Computed values

| Compound | Space group | System | Functional | E_surf [J m-2] |
|---|---|---|---|---|
| ordered Hf0.2Zr0.4Ti0.4N(110) surface | I4mm | 4.4 Å thin film | SevenNet-l3i5 (machine-learned potential) | 1.21 |